SiSb₄Se₇ [P3̄m1]; r2SCAN meta-GGA (remark: doubtful: the gap is so narrow that the bands may be inverted); electron effective mass 0.15 m₀
BAl3PSb3 [R3m]; DFT (PBEsol); formation energy per atom 0.24 eV per atom